Task: estimate the r²SCAN+rVV10 result for interstitial Si in cristobalite-like germanium diselenide in I-42d, No. 122 (remark: the spin is unsure; a lower state may be missing).
Answer: local magnetic moment on the Si atom in charge state -1, within its PAW sphere 0.03 Bohr magnetons

Task: estimate the r2SCAN meta-GGA result for a Si substitutional on O in bixbyite dysprosia (remark: this charge state isn't settled; 4f moments left out).
Answer: local magnetic moment on the Si atom in charge state +5, within its PAW sphere 0.00 Bohr magnetons and local magnetic moment on the Si atom in charge state +3, within its PAW sphere 0.02 Bohr magnetons